Computed values

* gallium(III) arsenide (F4̄3m), interstitial hydrogen atom at an extrinsic-type stacking fault lying in the (111) plane, charge state +1, relative to its most stable bulk site on the lower-energy side of the polar fault: PBEsol on rescaled r2SCAN geometries (VASP) (remark: not checked against measurements; uncertain by about 0.005 eV from the potential step across the fault) defect site energy at a distance of 1.6 Å from the central plane of the fault in the cation-face direction (coordination: 1 As) -0.018 eV, defect site energy at a distance of 3.4 Å from the central plane of the fault in the cation-face direction (coordination: 1 As) -0.058 eV
* gallium(III) phosphide (F4̄3m), substitutional B on the Ga site at the (111) intrinsic stacking fault, defect charge 0, its bulk site taken as zero: r2SCAN (VASP) (remark: not checked against measurements) site energy at 0.4 Å from the fault center toward the cation face (hexagonal stacking) 0.051 eV, site energy at 2.8 Å from the fault center toward the anion face (hexagonal stacking) 0.068 eV, segregation energy in a cubic-stacked layer 3.6 Å from the fault centre towards the cation face -0.006 eV, E_site (cubic stacking, 5.9 Å from the fault midplane toward the anion face) 0.010 eV, segregation energy in a cubic-stacked layer 9.9 Å from the fault centre towards the cation face 0.000 eV
* Ag (Fm-3m), In on Ag's site at the intrinsic stacking fault on (111), relative to its site in the bulk: PBEsol on rescaled r2SCAN geometries (VASP) (remark: not checked against measurements) relative energy of the site with local hexagonal stacking at a distance of 1.2 Å from the middle of the fault -0.040 eV, segregation energy in a cubic-stacked layer 3.6 Å from the fault centre -0.016 eV
* silicon (Fd3̄m), He interstitial at the (111) coherent twin boundary, defect charge 0, most favorable bulk site taken as zero: r2SCAN (VASP) (remark: not checked against measurements) segregation energy at a site with 6 silicon neighbours, 0.0 Å from the fault centre -0.347 eV, segregation energy at a site with 4 silicon neighbours, 2.8 Å from the fault centre 0.011 eV
* germanium (Fd3̄m), Li interstitial at the (111) coherent twin boundary, defect charge +1, most favorable bulk site taken as zero: HSE06 on r2SCAN geometries (VASP) (remark: not checked against measurements; the reference site may not be converged) segregation energy at a site with 6 germanium neighbours, 0.0 Å from the fault centre -0.085 eV
* SiC (P63mc), Sc on Si's site at the double Shockley stacking fault (6,2) on (0001), 4H polytype, Zhdanov numbers counted towards the Si face, charge -1, relative to its cubic site in the bulk on the polar fault's lower-energy side: r2SCAN (VASP) (remark: not checked against measurements; uncertain by about 0.01 eV from the potential step across the fault) E_site (cubic stacking, 0.9 Å from the fault midplane toward the anion face) 0.421 eV, segregation energy in a cubic-stacked layer 1.6 Å from the fault centre towards the cation face 0.354 eV, E_site (cubic stacking, 3.5 Å from the fault midplane toward the anion face) 0.490 eV, segregation energy in a cubic-stacked layer 4.1 Å from the fault centre towards the cation face 0.268 eV, site energy at 13.5 Å from the fault center toward the anion face (hexagonal stacking) 0.515 eV
* Au (Fm-3m), Li on Au's site at the intrinsic stacking fault on (111), relative to its site in the bulk: PBEsol on rescaled r2SCAN geometries (VASP) (remark: not checked against measurements) relative energy of the site with local hexagonal stacking at a distance of 1.2 Å from the middle of the fault 0.026 eV, segregation energy in a cubic-stacked layer 3.6 Å from the fault centre 0.013 eV, segregation energy in a cubic-stacked layer 6.0 Å from the fault centre 0.006 eV
* aluminium phosphide (F4̄3m), substitutional B on the Al site at the (111) intrinsic stacking fault, defect charge 0, its bulk site taken as zero: r2SCAN (VASP) (remark: not checked against measurements) site energy at 0.4 Å from the fault center toward the cation face (hexagonal stacking) 0.033 eV, site energy at 2.8 Å from the fault center toward the anion face (hexagonal stacking) 0.053 eV, segregation energy in a cubic-stacked layer 3.6 Å from the fault centre towards the cation face -0.012 eV, E_site (cubic stacking, 5.9 Å from the fault midplane toward the anion face) 0.008 eV, segregation energy in a cubic-stacked layer 9.9 Å from the fault centre towards the cation face 0.000 eV
* GaSb (F-43m), Se on Sb's site at the antiphase boundary on (110), charge +1, relative to its site in the bulk: PBEsol on rescaled r2SCAN geometries (VASP) (remark: not checked against measurements) site energy at 1.2 Å from the fault center with 3 Ga and 1 Sb neighbors 0.289 eV, segregation energy at a site with 4 gallium neighbours, 3.2 Å from the fault centre -0.031 eV
* aluminum (Fm3̄m), substitutional Te on the Al site at the (111) intrinsic stacking fault, vs. its position in the bulk host: RPBE on rescaled r2SCAN geometries (VASP) (remark: not checked against measurements) relative energy of the site with local hexagonal stacking at a distance of 1.2 Å from the middle of the fault -0.162 eV, segregation energy in a cubic-stacked layer 3.5 Å from the fault centre -0.031 eV
* boron phosphide (F4̄3m), Mg solute atom at an B lattice site, coherent TB on (111),, polar rotation twin boundary, defect charge -1, with respect to the same defect in the bulk on the lower-energy side: PBEsol on rescaled r2SCAN geometries (VASP) (remark: not checked against measurements; uncertain by about 0.005 eV from the potential step across the fault) site energy at 1.0 Å from the fault center toward the anion face (hexagonal stacking) -0.086 eV, segregation energy in a cubic-stacked layer 1.6 Å from the fault centre towards the cation face -0.193 eV
* indium(III) antimonide (F4̄3m), Cu interstitial at the (111) intrinsic stacking fault, charge state +1, relative to its most stable bulk site on the lower-energy side of the polar fault: r2SCAN (VASP) (remark: not checked against measurements; a relaxation didn't converge; uncertain by about 0.005 eV from the potential step across the fault) site energy E_site for a position adjacent to 3 Sb and 3 In, offset 7.4 Å from the middle of the fault toward the cation-polar face 0.010 eV, E_site (7.8 Å from the fault midplane toward the anion face, neighbors: 3 Sb + 3 In) 0.014 eV, site energy E_site for a position adjacent to 4 Sb and offset 9.0 Å from the middle of the fault toward the anion-polar face 0.174 eV
* indium(III) arsenide (F4̄3m), substitutional Sb on the As site at the (111) intrinsic stacking fault, defect charge 0, its bulk site taken as zero: HSE06 on r2SCAN geometries (VASP) (remark: not checked against measurements) site energy at 0.4 Å from the fault center toward the anion face (hexagonal stacking) -0.005 eV, site energy at 3.1 Å from the fault center toward the cation face (hexagonal stacking) -0.003 eV
* indium(III) phosphide (F4̄3m), As solute atom at an In lattice site, coherent TB on (111),, rotation twin, charge state 0, relative to the same site in the bulk: HSE06 on r2SCAN geometries (VASP) (remark: not checked against measurements) site energy at 1.3 Å from the fault center toward the anion face (hexagonal stacking) -0.017 eV, segregation energy in a cubic-stacked layer 2.1 Å from the fault centre towards the cation face -0.050 eV
* AlSb (F-43m), Cd on Al's site at the intrinsic stacking fault on (111), charge -1, relative to its site in the bulk on the polar fault's lower-energy side: r2SCAN (VASP) (remark: not checked against measurements; uncertain by about 0.005 eV from the potential step across the fault) site energy at 0.5 Å from the fault center toward the cation face (hexagonal stacking) -0.016 eV, site energy at 3.1 Å from the fault center toward the anion face (hexagonal stacking) -0.014 eV, segregation energy in a cubic-stacked layer 4.0 Å from the fault centre towards the cation face 0.004 eV, segregation energy in a cubic-stacked layer 11.2 Å from the fault centre towards the cation face 0.006 eV